Within rev-vdW-DF2, CH3CH2CH2CH adsorbed on Ru(10-15) is found to have a net Bader charge on the adsorbate of -0.31 e, a work function change on adsorption (one adsorbate per 1.35 nm²) of -0.47 eV and a highest harmonic wavenumber of the adsorbate of 3006 cm-1.